DFT results

- near-interface carbon interstitial in Al2O3/4H-SiC(0001), d = 0.5 Å into a-Al2O3, interface 2 (4H-SiC C face, (000-1)), 1C+3Si bonded at charge +2, 2Al+1C+1Si bonded at charge -4: HSE06 hybrid DFT (remark: one site in one model; its depth differs with its charge; this method missed its lab check) C-13 isotropic hyperfine constant (A_iso) on the maximum-spin atom, charge state +1 272.3 MHz
- C_Si with additional H in the near-interface region of SiO2/4H-SiC(11-20), 2.3 Å into the 4H-SiC from interface 1: HSE06 hybrid DFT (remark: one site in one model; this method missed its lab check) C-13 isotropic hyperfine constant (A_iso) on the maximum-spin atom, charge state 0 99.5 MHz